Ti3CoS6 (R-3) by DFT-LDA → near-Fermi-level density of states (DOS, window half-width ≈ 0.4 eV) 0.516 states/eV per atom
AgCu2PS4 (Pmn21), tin atom occupying a copper lattice site (Sn_Cu), 1 out of 8 by DFT (PBEsol) (remark: doubtful) → cell spin magnetic moment 0.001 Bohr magnetons, largest local magnetic moment (spin contribution) 0.000 Bohr magnetons
HfZrTa4 (F-43m), neutral hafnium on the tantalum site (Hf_Ta), relative to the pure elements, supercell of 24 atoms by HSE06 hybrid DFT (remark: doubtful: it includes the strain energy of another functional's geometry) → formation enthalpy 0.6 eV
KAlS2 (C2/c) by HSE06 hybrid DFT → mean atomic volume 28 Å³ per atom
ZrSn3S4Se4 (C2/m), arsenic atom occupying a sulfur lattice site (As_S) (next to 3 Sn), 25% As doping by DFT (PBEsol) → near-Fermi-level density of states (DOS, window half-width ≈ 0.4 eV) 0.343 states/eV per atom
HBiSe2O6 (Cmc21), 2D slab, number of layers: 1 by HSE12 (remark: doubtful) → IP 7.7 eV
Hf3RhCu2 (P4/mmm), (110) face, 9.2 Å thick film by r²SCAN+SOC → near-Fermi-level density of states (DOS, window half-width ≈ 0.2 eV) 0.865 states/eV per atom
Cs2BaCd2Se4 (C2/m), (010) surface, 8.9 Å film by r2SCAN meta-GGA → IP 4.0 eV
Cu17In2 (R-3m), germanium atom occupying an indium lattice site (Ge_In), 1 out of 4 by DFT (PBEsol) → ΔE_sub 0.9 eV
Ba2Bi2O2Se3 (C2/m), magnesium atom occupying a bismuth lattice site (Mg_Bi), 1 out of 6 by DFT (PBEsol) → calculated largest gap near E_F 1.545 eV, calculated HOMO-LUMO energy gap ΔE_HL 0.000 eV
Sc4Ir7Ge6 (Im-3m), silicon atom occupying a germanium lattice site (Si_Ge), 1 out of 12 by HISS → near-Fermi-level density of states (DOS, window half-width ≈ 0.4 eV) 0.296 states/eV per atom
ZrCuGe (Pnma), scandium atom occupying a zirconium lattice site (Sc_Zr), 1 out of 8 by r2SCAN meta-GGA → ΔE_sub -0.1 eV
Pd2NiAu (R-3m), (11-20) face, 6.9 Å thick film by r2SCAN meta-GGA → net spin moment 0.4 μB/atom
SrAuP (Immm) by r2SCAN meta-GGA (remark: doubtful) → near-Fermi-level density of states (DOS, window half-width ≈ 0.4 eV) 0.092 states/eV per atom
CoAsTe (P213) by DFT (PBEsol) (remark: doubtful) → hole effective mass (harmonic mean over directions) 0.337 m_e
Rb2SnZn2Te4 (C2/m), (010) face, 8.9 Å thick film by vdW-DF3-opt1 (remark: doubtful: it includes the strain energy of another functional's geometry) → surface energy σ 0.4 J m-2
Sn3CuO4, F substituting for O (next to 4 Sn) in a sheet, 1 in 16 by HSE06 hybrid DFT → near-Fermi-level density of states (DOS, window half-width ≈ 0.4 eV) 0.106 states/eV per atom
Ti3Co5Al2 (P4/mmm) by BEEF-vdW → near-Fermi-level density of states (DOS, window half-width ≈ 0.2 eV) 0.630 states/eV per atom, DOS spin polarization near E_F 32.48 %, largest local magnetic moment (spin contribution) 1.005 Bohr magnetons
Au4In4Sn3Sb (P1), neutral antimony on the indium site (Sb_In) (next to 4 Au, 3 In and 3 Sn), supercell of 36 atoms by HSE06 hybrid DFT → near-Fermi-level density of states (DOS, window half-width ≈ 0.4 eV) 0.342 states/eV per atom
Rh3InPbS2 (R-3m), neutral lead vacancy (V_Pb), supercell of 28 atoms by MS2 → near-Fermi-level density of states (DOS, window half-width ≈ 0.4 eV) 0.426 states/eV per atom
Nb2Rh2InSb (I-42d) by PET-OMAD-S (machine-learned potential) (remark: without LO-TO splitting) → highest optical phonon frequency at Γ 239 1/cm
Zr5Ru4Ni (P4/mmm), (110) surface, 9.1 Å film by HSE06 hybrid DFT → near-Fermi-level density of states (DOS, window half-width ≈ 0.2 eV) 0.572 states/eV per atom
LiNbO3-type ZnGeO3 (R3c), Au substituting for Zn, 1 in 8 by r²SCAN+D3(BJ)-ATM → cell spin magnetic moment 1 Bohr magnetons, largest local magnetic moment (spin contribution) 0.510 Bohr magnetons
AgF3 (silver(III) fluoride) (Pnma), (100) face, 8.6 Å thick film by DFT (PBEsol) → surface energy σ 0.4 J m-2
Ca2Ir2GaAl (C2/c) by r²SCAN+D3(BJ)+SOC → near-Fermi-level density of states (DOS, window half-width ≈ 0.4 eV) 0.385 states/eV per atom
hexagonal diamond elemental silicon, vanadium substitutional, 1 out of 36 by DFT (PBEsol) → a 3.834 angstrom, lattice constant c 6.357 angstrom, average nearest-neighbor distance at the 4-coordinate dopant site 2.415 angstrom, ΔV_atom/V_atom 0.585 %
Ga2Al8P4SbAs5 (C2) by HSE06 hybrid DFT → formation enthalpy -0.6 eV/atom
PdSnSe2 (R-3m), (11-20) face, 7.9 Å thick film by r²SCAN+SOC → near-Fermi-level density of states (DOS, window half-width ≈ 0.2 eV) 0.578 states/eV per atom
RbTlIn2I4 (P2/m) by r2SCAN meta-GGA → mean atomic volume 45 Å³ per atom
TiAgIn (P63/mmc), (11-20) face, 9.3 Å thick film by HSE12s → calculated E_gap 0.0 eV
K2AgVS4 (Fddd), (010) face, 6.4 Å thick film by HSE06 hybrid DFT → calculated E_gap 2.3 eV
Ni4Zn (R-3m), (10-11) face, 8.6 Å thick film by r2SCAN meta-GGA → vacuum work function 4.5 eV